Calculated properties

HSE06 at r2SCAN's lattice predicts that B_{Ga}–Mn_{Ga} in wurtzite GaN (space group P6₃mc) (charge -1, C1 symmetry) has a bond length B-N (the shortest at the defect) of 1.588 Å.
ωB97X-D3(BJ) predicts that the gas-phase protolysis IrCl3 + N2H4 → Ir(NH2NH)Cl2 + HCl has a Ir-Cl distance (reacting bond in the first reactant) of 2.18 Å, a Ir-Cl Mayer bond order (reacting bond in the first reactant) of 1.14, a Hirshfeld charge on the Ir in the first reactant of 0.28 e, a H-N distance (reacting bond in the second reactant) of 1.02 Å and a H-N Mayer bond order (reacting bond in the second reactant) of 0.99.
r2SCAN+rVV10 gives the band of the O-H stretch of hydrogen-bonded OH bonded to two Zn (one mode per cell) at the reacting site before the step O-AlCl2* + H2O → O-AlCl(OH)* + HCl (earlier: AlCl3 monomer binds at O-H and loses Cl as HCl) on amorphous InGaZnO₄ with 6.9 OH/nm² (1.2 nm² cell) (remark: such values missed their lab check in r2SCAN+rVV10; one small patch, and a learned potential made the glass; rough for a hydrogen-bonded group) an anharmonic wavenumber (Morse estimate) of 3452 cm-1.
RPBE//rev-vdW-DF2 predicts that the elementary step Ni(CH₂CHCH₂)₂* → Ni(CH₂CHCH₂)* + CH₂CHCH₂* on NiSi(111) (Ni/Si termination) precovered with 1.7 CH₂CHCH₂ per nm² (1.16 nm² cell) (remark: the layer rearranges into a higher form than its reference, and a lower one may exist; it binds differently on the clean surface) has an energy of the transition state less that on the clean surface, both relative to the gas of 0.69 eV.
r2SCAN-D4/SMD//B3LYP-D4 predicts that the aqueous Si(OH)₃-CH₂Si(OH)₃ + H2O reaction (Si–C cleavage, cluster model of SiC or SiCO) (3 further explicit waters, in pure water, associative path) (remark: this method missed its lab check; the change with temperature is unreliable) has a log10 of the Eyring rate per bond in s⁻¹ (80 °C, in pure water) of -11.9 and a log10 of the Eyring rate per bond in s⁻¹ (160 °C, in pure water) of -9.2.
CCSD(T)//ωB97X-D3(BJ) predicts that the gas-phase ligand exchange SiHF3 + AlH3 → SiH2F2 + AlH2F (remark: not checked against measurements) has an activation enthalpy at 298 K (from separated reactants, singlet path) of 3.7 kJ/mol.
r2SCAN on r2SCAN+rVV10 geometries predicts that a surface Ge atom (bonded to 3 Ge, and to Cl of the adsorbate; 0.6 Å below the adsorbate-free surface's top heavy atom) beside intact adsorbed TiCl4 on clean Ge(100)-p(2×2) with buckled dimers (coverage 0.78 per nm²) has a Bader charge of Ge (ground state) of 0.26 e and a Bader charge of Ge (with the core hole, counting its charge) of 0.04 e.
ωB97M-V//ωB97X-D3(BJ) predicts that the pre-reaction complex of the gas-phase protolysis WO(NH₂)₃F + NH₃ → WO(NH₂)₄ + HF (singlet) (remark: not checked against measurements) has an enthalpy at 298 K relative to the separated reactants of -19.1 kJ/mol.
r2SCAN+rVV10 predicts that the etch step (*NH)(*O)SiF2 + HF(g) + NH3(g) → (*NH)SiF3 + *OH + NH3(g) (HF breaking the Si-O back bond, with NH3 as the proton's relay; once the site has reacted with 1 HF) on amorphous Si2N2O with 1.7 NH2, 3.4 OH and 3.4 NH per nm² (at the Si that starts bonded to F at 1.58, F at 1.60, O at 1.62 and N at 1.68 Å, whose 1.62 Å bond breaks, 1.18 nm² cell) (remark: its edge-sharing tetrahedra may be unusually reactive; one patch of a glass that a learned potential made; one site of one small amorphous model; the surface is metastable, as it has a lower form) has a highest occupied level of the slab (after the step, with any gaseous product gone, relative to vacuum) of -6.00 eV, a lowest unoccupied level of the slab (after the step, with any gaseous product gone, relative to vacuum) of -1.52 eV and a change in the cell's outward dipole (after the step, with any gaseous product gone, from the surface before the step) of -0.33 e Å.
LAK on r2SCAN geometries gives an O atom (bonded to 3 Ga and 1 Zn at 1.86 to 2.26 Å) in amorphous multicomponent oxide with In, Ga and Zn cations in a mole ratio of 1:4:1 (defect-free, quenched sample 3) (remark: such values missed their lab check; a learned potential made the glass) a quadrupole coupling C_Q of ¹⁷O of 3.23 MHz.
DFT-HSE06 predicts that the Pd_{Ga} defect in AlGa₃P₄ (space group P4̄3m) (an ordered alloy) has a zero phonon line (electron capture at charge 0) of 1.29 eV, a relaxation energy (electron capture at charge 0) of 0.20 eV, a mean phonon energy (electron capture at charge 0) of 29 meV, a lower bound on the Huang Rhys factor (electron capture at charge 0) of 6.9, a classical barrier to nonradiative capture (electron capture at charge 0) of 1.48 eV and an emission peak if radiative (electron capture at charge 0) of 1.09 eV.
r2SCAN+rVV10//rev-vdW-DF2 predicts that the reaction Ru(Me-amd)2(CO)2* → Ru(Me-amd)(CO)2* + Me-amd* on Ru/Si-terminated CsCl-type RuSi(110) (Me-amd: N,N'-dimethylacetamidinate) (remark: the same calculation in rev-vdW-DF2 missed its lab check; the path may rise further; only an estimate, as no saddle converged) has an energy of the transition state relative to the gas-phase reactant of -1.21 eV.